Computed values

At the LDA level, a 2-QL In2S3 film (α-In2Se3 prototype) with AbBcA–BaCcB stacking and an octahedral–octahedral interface (sites lettered from the bottom, anions in capitals, doped by two symmetric gates, carriers at 300 K, atoms held fixed, steps are vacuum above minus below, each extrapolated to the plane midway between the outermost atoms) (remark: the same calculation in r2SCAN+rVV10 missed its lab check) shows an out-of-plane potential step at electron sheet concentration n_s = 3×10¹³ cm⁻² of 11.4 mV.
At the LDA level, an anti-aligned PtSe2 bilayer in the AbC AcB registry (sites lettered from the bottom, anions in capitals, doped by two symmetric gates, carriers at 300 K, atoms held fixed, steps are vacuum above minus below, each extrapolated to the plane midway between the outermost atoms) (remark: the same calculation in r2SCAN+rVV10 missed its lab check) shows an out-of-plane potential step at electron sheet concentration n_s = 3×10¹³ cm⁻² of 97.4 mV.
According to rev-vdW-DF2, a 4-layer stack of WS2 in AbA BcB CaC AbA stacking (sites lettered from the bottom, anions in capitals, doped by two symmetric gates, carriers at 300 K, atoms held fixed, steps are vacuum above minus below, each extrapolated to the plane midway between the outermost atoms) (remark: the same calculation in r2SCAN+rVV10 missed its lab check) has an out-of-plane potential step at electron sheet concentration n_s = 3×10¹³ cm⁻² of -28.3 mV.
According to rev-vdW-DF2, AbA-BcB-AbA-BcB-stacked 4-layer MoSe2 (sites lettered from the bottom, anions in capitals, doped by two symmetric gates, carriers at 300 K, atoms held fixed, steps are vacuum above minus below, each extrapolated to the plane midway between the outermost atoms) (remark: the same calculation in r2SCAN+rVV10 missed its lab check) has an out-of-plane potential step at electron sheet concentration n_s = 3×10¹³ cm⁻² of -37.1 mV.
At the LDA level, AbA/CaC/AbA-stacked 3-layer WSe2 (sites lettered from the bottom, anions in capitals, doped by two symmetric gates, carriers at 300 K, atoms held fixed, steps are vacuum above minus below, each extrapolated to the plane midway between the outermost atoms) (remark: the same calculation in r2SCAN+rVV10 missed its lab check) shows an out-of-plane potential step at electron sheet concentration n_s = 3×10¹³ cm⁻² of 0.0 mV.